Crystal; Space group; Method; Result
trigonal Al2Li2Si3O10; P3121, no. 152; HSE06 hybrid DFT; calculated minimum vertical gap between the valence and conduction bands 6.76 eV
KRuAs; P4/nmm; DFT (PBEsol); "product λ⟨ω²⟩ of EPC constant and mean square phonon frequency 71 meV²; logarithmic average phonon frequency ω_log 13.4 meV"